formula & symmetry & theory & result \\
\hline
BaNiInO4 & P-1 & r2SCAN+U & density 6.55 g/cm³; energy above competing phases 60 meV/atom \\
In7Si2 & C2/m & r²SCAN & formation energy 0.02 eV per atom \\
ZrNbWN5 & Pnma & r²SCAN & formation energy -0.99 eV per atom \\
Sc6Ni12Cu6Ga14Ge & R3 & r²SCAN & shear modulus 68 GPa; Young's modulus 175 GPa \\
La3Ru2In3(001) slab & C2/m & r²SCAN & surface energy 0.94 J/m² \\
TiW2O6 & Cmmm & r2SCAN+U & density 8.03 g/cm³; energy above competing phases 245 meV/atom \\
InGeSi & I41md & r²SCAN & formation energy 0.18 eV per atom \\
NaTaWN4 & Pnma & r²SCAN & volume 11.6 Å³ per atom \\